First-principles data

orthorhombic FrCsMnF5 (space group Pmmm, orthorhombic) (on the lattice of FrRbMnF5) was studied in DFT-r2SCAN, where its Debye temperature from elastic constants equals 212.9 K.
Within rSCAN, rhombohedral ordered Hf0.75Ti0.25O2 (space group R-3m, rhombohedral) is found to have an electron effective mass of 2.76 m0.
AsSCl (space group P-1) was studied in HSE06+D3(BJ), where its calculated energy gap equals 2.7 eV.
Within rSCAN, orthorhombic AsS (space group Cmc21, orthorhombic) (at 4.5 GPa) is found to have a DOS within ~0.4 eV of EF of 0.326 states/eV per atom.
TaPd7 (space group I4/mmm) (-1.5% biaxial strain in the (110) plane) was studied in DFT-PBEsol, where its volume equals 15 Å³ per atom.
tetragonal ordered Sn0.75Ge0.25 (space group I-42d, tetragonal) (on the lattice of InSn3) was studied in DFT-r2SCAN, where its mean nearest-neighbour distance equals 2.962 Å and its mean bond length between the Ge site and its 6 nearest neighbours equals 2.985 Å.
hexagonal ZrMnGaC (space group P-6m2, hexagonal) (on the lattice of TiMnGaC) was studied in DFT-PBEsol, where its magnetic moment equals 0.2 μB/atom.
orthorhombic Rb3SbO4 (space group Imm2, orthorhombic) was studied in DFT-HSE06, where its theoretical density equals 3.671 g/cc, its mean nearest-neighbour distance equals 2.172 Å, its length of lattice vector a equals 6.543 Å, its unit-cell parameter b equals 8.862 Å, its c-axis length equals 6.899 Å and its average Rb-site bond length (first coordination sphere) equals 3.131 Å.
Within EAM (force field), tetragonal Pt5Al (space group P4/mmm, tetragonal) (remark: without LO-TO splitting) is found to have a highest-frequency Γ mode without LO–TO splitting of 280 cm⁻¹.
rhombohedral ScFeO3 (space group R-3c, rhombohedral) was studied in DFT-r2SCAN, where its magnetic moment equals 1.0 μB/atom.
Within DFT-PBEsol, PbHg2SSe2 (space group Cmc21) is found to have a frequency of the lowest Γ-point optical mode (negative values denote imaginary frequencies) of 16.83 cm⁻¹, a direction-averaged optical dielectric constant of 9.313 and a polarization-averaged long-wavelength refractive index of 3.052.
Within HISS, triclinic C12H4F4I2O2 (space group P-1, triclinic) is found to have a calculated direct gap Eg,dir of 2.554 eV.
monoclinic Hf2TiPd4P4 (space group Pm, monoclinic) (on the lattice of Hf2TiPd4As4) was studied in DFT-HSE06, where its calculated energy gap equals 0.0 eV.
tetragonal Sc5Ag4Li (space group P4/mmm, tetragonal) was studied in r2SCAN+D3(BJ), where its DOS within ~0.2 eV of EF equals 0.809 states/eV per atom.
tetragonal AgCuIn2Te4 (space group I-4, tetragonal) was studied in DFT-HSE06, where its calculated energy gap equals 0.9 eV.
hexagonal ZnS (space group P63/mmc, hexagonal) was studied in DFT-PBEsol, where its formation energy per atom equals -0.6 eV atom⁻¹. In the lab, ZnS (zinc blende, F-43m) shows a formation enthalpy of -203 kJ/mol, or -1.05 eV/atom (298 K).
monoclinic ordered Al0.5Ga0.5Se (space group Cm, monoclinic) was studied in DFT (LDA) (remark: doubtful: it includes the strain energy of another functional's geometry), where its formation energy per atom equals -0.6 eV atom⁻¹.
Within DFT-HSE06, Mg3HgZn3O7 (space group R3m) is found to have a calculated direct gap Eg,dir of 1.197 eV.
monoclinic Nb2NiBi (space group P21/m, monoclinic) (-0.5% biaxial strain in the (010) plane) was studied in DFT-r2SCAN, where its volume equals 18 Å³ per atom.
orthorhombic PtCd4 (space group Ccce, orthorhombic) was studied in SevenNet-l3i5 (machine-learned potential) (remark: doubtful), where its frequency of the lowest Γ-point optical mode (negative values denote imaginary frequencies) equals 11.44 cm⁻¹.
ThCu2Sb2 (space group P-3m1) was studied in DFT-r2SCAN, where its DOS within ~0.2 eV of EF equals 0.099 states/eV per atom, its Voigt–Reuss–Hill shear modulus equals 22.10 GPa, its VRH Young's modulus equals 60.75 GPa, its elastic constant C11 equals 159.3 GPa, its elastic constant C12 equals 56.51 GPa and its elastic constant C13 equals 43.37 GPa.
Within DFT-HSE06, rhombohedral ordered NaTa0.5Nb0.5O3 (space group R3, rhombohedral) (remark: doubtful) is found to have an orientationally averaged effective hole mass (harmonic average) of 3.081 m0.
Within DFT-HSE06, tetragonal Mg3Cd2ZnTe6 (space group P-4m2, tetragonal) (+1.5% uniaxial strain along [001]) is found to have a mean transverse normal strain of -0.580 %.
Within BEEF-vdW, trigonal ordered Mg0.25Hg0.75S0.625Se0.375 (space group P3m1, trigonal) (-2.4% biaxial strain in the (11-20) plane) is found to have an E(ε) − E(0) of 5.857 meV atom⁻¹ and a mean biaxial stress (tension positive) of -1.361 GPa.
Within WC, orthorhombic Zn5CuSiO8 (space group Immm, orthorhombic) is found to have a magnetic moment of 0.0 μB/atom.
Within DFT-r2SCAN, tetragonal ordered GaAs0.2Sb0.8 (space group I-4, tetragonal) is found to have a S-wave velocity of the polycrystalline material of 2.585 km/s and a Debye temperature from elastic constants of 282.6 K.
Nb4W2Ta3 (space group P-3m1) was studied in vdW-DF-C09 (remark: doubtful), where its DOS within ~0.2 eV of EF equals 1.011 states/eV per atom.
cubic CrMn2Pt (space group Fm-3m, cubic) (on the lattice of CrMn2Co) was studied in WC (remark: doubtful), where its magnetic moment equals 1.3 μB/atom.
tetragonal Sr2Pt3LiAs4 (space group P-4m2, tetragonal) was studied in mBEEF, where its DOS within ~0.2 eV of EF equals 0.350 states/eV per atom.
C10H8As3O6V (space group C2) was studied in rVV10, where its electron effective mass equals 1.29 m0.
Within SCAN, tetragonal BeZnPb2As4 (space group I-42m, tetragonal) is found to have a formation energy per atom of -0.1 eV atom⁻¹.
Within MACE-MPA-0 (machine-learned potential), monoclinic RhRu4Ni3 (space group P2/m, monoclinic) is found to have a volume of 13 Å³ per atom.